Computed values

According to r2SCAN+rVV10, the band of the bend of OH bonded to Hf and Si (mixed with the Si-O stretch of OH bonded to Si; bend of OH bonded to Si; the higher in wavenumber of 2 such; 2 modes per cell) at the reacting site before the step Hf-O-H* + SiH(NMe2)3 → Hf-O-SiH(NMe2)2* + HNMe2 (earlier: HfCl4 binds at O-H and loses Cl as HCl, then H2O replaces the grafted group's Cl with OH, releasing HCl (three times)) on α-cristobalite SiO2(101) slab bearing 4.9 single silanols (≡Si-OH) per square nanometer of surface (in-plane cell area of 1.6 nm²) has a band composition (share of the assigned motion) of 36 %.